{"compound": "monoclinic RuSbO₄", "space_group": "P2/c, monoclinic", "method": "r²SCAN shifted to the HSE06 gap", "calculated absorption edge offset above Eg [eV]": 0.23, "absorption threshold for vertical transitions at α = 10 μm⁻¹ [eV]": 2.32, "direct optical absorption coefficient α at λ = 589 nm [per μm]": 6.4, "η_max of an ideal 0.5 μm thick solar cell (direct transitions only) [%]": 20.4}
{"compound": "PdSeO3", "space_group": "C2/m", "method": "r²SCAN+rVV10", "hole mass along the a-axis [mₑ]": 0.90, "b-axis hole mass mh,b [mₑ]": 3.6, "hole effective mass perpendicular to the ab plane [mₑ]": 37}
{"compound": "tetragonal Ba₂IrPt₃Ge₄", "space_group": "P4̄m2, tetragonal", "method": "DFT (r2SCAN)", "mean Bader effective charge QB of Ba [e]": 1.29, "mean Bader effective charge QB of Ir [e]": -0.75, "mean Bader effective charge QB of Pt [e]": -1.01, "mean Bader effective charge QB of Ge [e]": 0.30}
{"compound": "rhombohedral K₄Tl₃ScO₈", "space_group": "R3̄m, rhombohedral", "method": "r²SCAN + SOC", "r2SCAN band gap with spin-orbit coupling [eV]": 1.43}
{"compound": "rhombohedral Ce₂Fe₁₇C₃", "space_group": "R3̄m, rhombohedral", "method": "DFT (r2SCAN)", "2p-projected electron count per C site in the occupied bands": 3.4, "occupied C 2p band center relative to the Fermi level [eV]": -4.22}
{"compound": "monoclinic Mg₃ZnGa₃", "space_group": "C2/m, monoclinic", "method": "DFT (r2SCAN)", "stiffness coefficient c46 [GPa]": 5.4}
{"compound": "tetragonal Hf₂AgIn₃", "space_group": "P4/mmm, tetragonal", "method": "DFT (r2SCAN)", "Drude plasma frequency [eV]": 4.48, "root mean square (RMS) electron velocity on the Fermi surface [×10⁵ m/s]": 5.78, "product of resistivity and mean free path [×10⁻¹⁶ Ω m²]": 15.6, "minimum plasma energy ħω_p [eV]": 3.90, "max. plasma freq. [eV]": 4.75, "product of bulk resistivity and mean free path (ρ0λ) along the optimal axis [×10⁻¹⁶ Ω m²]": 14.3}
{"compound": "Sr2MnCmO6", "space_group": "P21/c", "method": "r²SCAN+U", "3d-projected electron count per Mn site in the occupied bands": 4.8, "occupied Mn 3d band center relative to the Fermi level [eV]": -4.15, "Cm 6d orbital occupancy per atom": 1.5, "mean energy of the occupied curium 6d states measured from EF [eV]": -3.35, "Cm 5f orbital occupancy per atom": 6.9, "mean energy of the occupied curium 5f states measured from EF [eV]": -1.85}